Calculated properties

## reaction Ti(N(CH3)2)2Cl2* + Al* → Ti(N(CH3)2)2Cl* + AlCl* on Al-terminated Al3Ti(110)
rev-vdW-DF2 results
remark: a lower path, on which other bonds change too, may exist
Ti-Cl distance in the transition state (breaking bond): 3.17 Å
Cl-Al distance in the transition state (forming bond): 2.45 Å
magnitude of the transition state's imaginary frequency (rigid slab): 125 cm-1
net Bader charge on the adsorbate in the transition state: -1.60 e
zero-point correction to the forward barrier: -0.03 eV

## the reaction Ti(CH3)Cl3* + SiH3* → Ti(CH3)Cl2* + SiH3Cl* on Si-terminated C49-TiSi2(021) (axes a < c < b)
rev-vdW-DF2 results
remark: the barrier may be too low, as DFT didn't follow the whole path; DFT didn't follow the whole path
Ti-Cl distance in the transition state (breaking bond): 3.04 Å
Cl-Si distance in the transition state (forming bond): 2.29 Å
magnitude of the transition state's imaginary frequency (rigid slab): 76 cm-1
net Bader charge on the adsorbate in the transition state: -0.48 e
zero-point correction to the forward barrier: -0.02 eV